r2SCAN + T-matrix and Boltzmann transport predicts that a nickel interstitial in cubic aluminum antimonide (neutral, defect concentration 1 × 10²⁰ cm⁻³) (remark: this method missed its lab check) has a reduction of the lattice thermal conductivity at 300 K of 55 % and an added thermal resistivity at 300 K of 19 m K/kW.
r2SCAN + T-matrix and Boltzmann transport predicts that magnesium replacing germanium in zinc-blende Ge0.5Si0.5 (ordered host, 1×10²⁰ defects per cm³ in charge state -2, excluding free-carrier scattering) (remark: this method missed its lab check on dopants that give free carriers; the change in the bonds probably reaches beyond the atoms calculated; the real, disordered material conducts heat much less well) has a reduction of the lattice thermal conductivity at 300 K of 59 % and an added thermal resistivity at 300 K of 11 m K/kW.